First-principles data

r2SCAN+rVV10 gives the reaction GeCl3* → GeCl2* + Cl* (decomposition of an adsorbed fragment; the group's Cl moves to a surface Ge atom that is two bonds from its site, and its Ge atom bonds to a surface Ge atom that is two bonds from its site) at the two atoms of one dimer (Ge-GeCl3 and Ge-Cl) on otherwise clean 1 ML Ge/Si(001)-(2×1) (2.36 nm² simulation cell) (remark: a state with two lone dangling bonds may have a lower, spin-polarized form) a r(Cl-Ge), bond formed, in the product geometry of 2.18 Å and a new Ge-Ge bond length in the product of 2.55 Å.